Q: What does HSE give for missing O atom near the interface of amorphous Al2O3 with amorphous InGaZn4O7 (layer: amorphous Al2O3, distance from interface 1: 5.2 Å, bonded atoms: 3 Al) (remark: one site in one model; one charge is only metastable; a nearby site is lower; a lower state of another sort isn't counted; includes a wider rearrangement of the stack; not converged with the cell's size; a lower structure may be missing; this method missed its lab check)?
A: The defect level (+2/0) above EV of a-InGaZn4O7 is 3.90 eV, the depth of the (+2/0) defect level below the conduction band edge of amorphous InGaZn4O7 is -1.43 eV, the defect level (+2/0) above EV of a-Al2O3 is 4.05 eV and the depth of the (+2/0) defect level below the conduction band edge of amorphous Al2O3 is 1.39 eV.

Task: estimate the ωB97X-D3(BJ) result for gaseous InCl3(thf) (name: trichloro(tetrahydrofuran)indium).
Answer: ZPE 3.361 eV

Q: What does HISS give for interstitial C near the interface of SiO2 on the polar faces of 4H-SiC (2.1 Å into the amorphous SiO2 from interface 1, the Si face, (0001), of 4H-SiC against SiO2, bonded to 1 O at charge +2, bonded to 1 H + 1 O + 1 Si at charge -1, Fermi level at the VBM of 4H-SiC, against graphite) (remark: one site in one model; the defect moves or rebonds away from this site; its depth differs with its charge; not checked against measurements)?
A: The formation energy for a defect charge of +2 is 0.30 eV.

Task: estimate the HSE06 ΔSCF on r2SCAN geometries result for a Si vacancy defect adjacent to C at the Si position in α-quartz SiO2 in P3221, trigonal (charge 0, atom: Si with 4 O at 1.59 to 1.70 Å, 1.6 Å from the defect) (remark: such values missed their lab check; the frozen core may make Si's shifts 10 to 20% too large).
Answer: Si 2p core-level shift (CLS) referenced to the ideal bulk crystal 0.51 eV

Task: estimate the HSE result for Sc+Ta co-substituted Hf0.5Zr0.5O2 with the tetragonal P42/nmc structure (cation-site fractions: 3.12% Sc, 3.12% Ta) (zero pressure, one Hf15Zr15ScTaO64 SQS) (remark: not checked against measurements).
Answer: shortest pseudocubic lattice parameter 5.062 angstrom, pseudocubic lattice parameter bpc, with apc ≤ bpc ≤ cpc 5.063 angstrom and longest cell edge in the pseudocubic setting 5.195 angstrom

Task: estimate the B2GP-PLYP-D3(BJ)//ωB97X-D3(BJ) result for the gas-phase dissociative ionization e⁻ + Mn(MeCp)(CO)2 → Mn(CO)2⁺ + MeCp + 2 e⁻ (remark: not checked against measurements; a ground state's spin is unsure; spin-contaminated).
Answer: thermochemical onset at 0 K 10.30 eV

Task: estimate the r2SCAN+rVV10 result for the reaction P-O + NH3 → P-NH2 + H-O of one molecule with one P-O bond in P-doped amorphous SiO2 (PSG) with eight Si atoms for every P atom (simulation cell Si32P4O74) (single representative site, bond length 1.56 Å, bond angle 143° at the leaving O, nearest neighbors 4 O for the attacked P and 1 P and 1 Si for the leaving O) (remark: barely checked against measurements; the glass is a bond-switching model; probably about 0.2 eV too low, to judge by coupled cluster on molecules; the highest of 2 saddles; the H passes by way of another atom; a higher saddle may lie on the way).
Answer: TS energy (relative to the isolated molecule and bare glass) 1.45 eV

Q: What does harmonic transition-state theory on rev-vdW-DF2 give for the CH3CCH2* → CH2CCH2* + H* step on the Ni-terminated δ-Ni2Si(100) slab (axes b < a < c) (remark: this method missed its lab check on barriers)?
A: The log₁₀ of the forward rate constant kf (s⁻¹) at 200 °C is 4.8, the log₁₀ of the forward rate constant kf (s⁻¹) at 300 °C is 6.2, the log₁₀ of the forward rate constant kf (s⁻¹) at 400 °C is 7.2 and the log10 of the reverse rate constant in s⁻¹ at 300 °C, per site at unit coverages is 8.0.

Task: estimate the LC-ωPBE-D3(BJ)/SMD//B3LYP-D4 result for Si-O bond breaking by NH2O⁻(aq) in SiO2 modeled as a SiF3-OSiH3 cluster (1 M etchant, 3 more waters treated explicitly, associative channel) (remark: this method missed its lab check).
Answer: Gibbs free energy of activation ΔG‡ at 25 °C for the greatest climb from the reactants or any previously reached minimum 59.2 kJ/mol and per-bond log10 TST rate (rate in s⁻¹) for 1 M etchant at T = 25 °C 2.4

Q: What does r2SCAN + a Boltzmann size-effect model give for MnP-type PdSi (J ⟂ [010] within the (001) surface plane, single crystal, Fuchs-Sondheimer-type diffuse surfaces with p = 0) (remark: not checked against measurements; its bulk resistivity comes from a calculation that missed its lab check)?
A: The thin-film resistivity at 295 K and 5 nm thickness is 17.4 μΩ·cm, the thin-film resistivity at 295 K and 10 nm thickness is 14.9 μΩ·cm and the thin-film resistivity at 295 K and 20 nm thickness is 13.5 μΩ·cm.

Q: What does HSE give for As at the N position in wurtzite AlN (each chemical potential set to the energy per atom of the pure element) (remark: an unsure finite-size correction; not checked against measurements)?
A: The formation energy E_f of the defect with charge +6 for a Fermi level at the top of the valence band is 2.37 eV.

Q: What does r²SCAN give for a free-standing (111) nanofilm (thickness 0.78 nm) of cubic RuAl in Pm-3m, cubic (ordered array of 6.5 fluorine adatoms per nm² on the upper face of 9 atomic layers ending in aluminum on both sides) (remark: this method missed its lab check on elements' work functions)?
A: The electron work function W, mean of the top and bottom sides is 5.07 eV.

Task: estimate the ωB97M(2)//PBE0-D3(BJ) result for the gas-phase reaction Al(Me-amd)I2 → Al(Me-amd)I + I (Me-amd: N,N'-dimethylacetamidinate) (remark: not checked against measurements).
Answer: reaction enthalpy at 298 K 365.2 kJ/mol

Task: estimate the HSE06 ΔSCF on r2SCAN+rVV10 geometries result for a surface O atom (bonded to 3 Hf; 1.8 Å below the surface's top heavy atom; one of 3 alike) of HfO2(-111) (monoclinic, fluorinated, F coverage 18.3 nm⁻²) (remark: its lab check passed, but had no case like this; the surface is metastable, as it has a lower form).
Answer: EB(O 1s) (E_vac = 0, calibrated to one experimental line) 538.52 eV and O 1s binding energy shift relative to the substrate peak 0.57 eV

Q: What does r2SCAN+rVV10//rev-vdW-DF2 give for the reaction Ru(EtCp)2(g) + 28 H2O(g) → Ru(s) + 14 CO2(g) + 37 H2(g) (remark: this method missed its lab check, putting depositions too far uphill)?
A: The reaction energy without zero-point or thermal corrections is 16.70 eV, the Gibbs reaction energy at 200 °C, all gases at 1 bar each is -1.09 eV, the Gibbs reaction energy at 300 °C, all gases at 1 bar each is -3.43 eV and the Gibbs reaction energy at 400 °C, all gases at 1 bar each is -5.87 eV.

Q: What does transition-state theory on ωB97M-V//PBE0-D3(BJ) give for the gas-phase reaction AsCl3 + H2O → AsCl2(OH) + HCl (remark: not checked against measurements; the barrier from the reactants' complex may be much higher)?
A: The log10 of the rate per molecule in s⁻¹ at a co-reactant partial pressure of 100 Pa and 200 °C is -4.5, the log10 of the rate per molecule in s⁻¹ at a co-reactant partial pressure of 100 Pa and 300 °C is -3.3 and the log10 of the rate per molecule in s⁻¹ at a co-reactant partial pressure of 100 Pa and 400 °C is -2.4.